* Hg2SSe (space group P3m1): PET-MAD-S 1.6 (machine-learned potential) (remark: without LO-TO splitting) highest phonon wavenumber at q = 0 (without LO–TO splitting) 238 cm-1
* YNbO4 (space group P2/c): GGA-PBEsol (remark: without LO-TO splitting) highest phonon wavenumber at q = 0 (without LO–TO splitting) 795 cm-1 [experiment: YNbO4 (M fergusonite (monoclinic), C2/c): highest zone-centre phonon 832 cm⁻¹ (Raman-active modes only, Raman spectroscopy)]
* ScInN2 (space group Pmmn): PET-MAD-S 1.6 (machine-learned potential) (remark: without LO-TO splitting) highest phonon wavenumber at q = 0 (without LO–TO splitting) 594 cm-1
* Sc5InN6 (space group Cmmm): MACE-MPA-0 (machine-learned potential) (remark: without LO-TO splitting) highest phonon wavenumber at q = 0 (without LO–TO splitting) 569 cm-1
* FeNiTlS2 (space group I-4m2): SevenNet-0 (machine-learned potential) (remark: not the ground state; without LO-TO splitting) highest phonon wavenumber at q = 0 (without LO–TO splitting) 301 cm-1
* Ni2AuIn2 (space group P3m1): GGA-PBEsol (remark: without LO-TO splitting) highest phonon wavenumber at q = 0 (without LO–TO splitting) 236 cm-1
* HfMoN2 (space group P-6m2): PET-OMAD-S (machine-learned potential) (remark: without LO-TO splitting) highest phonon wavenumber at q = 0 (without LO–TO splitting) 560 cm-1
* RuIrCo (space group Imm2): MACE-MPA-0 (machine-learned potential) (remark: without LO-TO splitting) highest phonon wavenumber at q = 0 (without LO–TO splitting) 186 cm-1
* FeNi4 (space group C2/m): EAM (force field) (remark: without LO-TO splitting) highest phonon wavenumber at q = 0 (without LO–TO splitting) 404 cm-1
* Sc3In2N5 (space group C2/m): PET-MAD-S 1.6 (machine-learned potential) (remark: without LO-TO splitting) highest phonon wavenumber at q = 0 (without LO–TO splitting) 602 cm-1
* InGa2PAs2 (space group I-4m2): PET-OMat-S (machine-learned potential) (remark: without LO-TO splitting) highest phonon wavenumber at q = 0 (without LO–TO splitting) 321 cm-1
* Ga2AlAs2Sb (space group I-4m2): GGA-PBE (remark: without LO-TO splitting) highest phonon wavenumber at q = 0 (without LO–TO splitting) 344 cm-1
* Hf4CN (space group Cmmm): GGA-PBE (remark: without LO-TO splitting) highest phonon wavenumber at q = 0 (without LO–TO splitting) 615 cm-1
* Mn2GaB (space group Pmn21): SevenNet-l3i5 (machine-learned potential) (remark: without LO-TO splitting) highest phonon wavenumber at q = 0 (without LO–TO splitting) 632 cm-1
* MoCoSi (space group F-43m): PET-OMat-S (machine-learned potential) (remark: without LO-TO splitting) highest phonon wavenumber at q = 0 (without LO–TO splitting) 318 cm-1
* Ti3CN2 (space group P-3m1): GGA-PBE (remark: without LO-TO splitting) highest phonon wavenumber at q = 0 (without LO–TO splitting) 643 cm-1